Calculated properties

[PET-OMat-S (machine-learned potential)] W2RuCu (P4/mmm) (remark: without LO-TO splitting): highest zone-center phonon = 213 cm-1
[HSE06+D3] C12H12N2Po2 (P-1): density = 2.982 g/cm³, mean distance to the nearest neighbour = 1.224 Å, lattice constant a = 6.681 Å, lattice constant b = 7.870 Å, lattice constant c = 7.824 Å, mean distance from the Po site to its first shell of neighbours = 2.221 Å
[HSE06+D3] SnPtSSe3 (Pm): bulk modulus = 36 GPa
[rev-vdW-DF2] Hf3S3Se2Te (Cm), on the lattice of Mo3S3Se2Te: density of states within about 0.2 eV of the Fermi level = 0.512 states/eV per atom
[DD-RSH-CAM] C10H4Br2N4S4 (P21/c), at 2 GPa: theoretical smallest direct gap = 2.621 eV
[r2SCAN] In4Al2Sb3As3 (P-4m2), +1.2% biaxial strain in the (001) plane: theoretical band gap = 0.2 eV
[PBEsol] La2InO2 (I4/mmm): formation energy = -2.5 eV/atom
[r2SCAN+rVV10] SnSSe (Ima2): theoretical smallest direct gap = 2.165 eV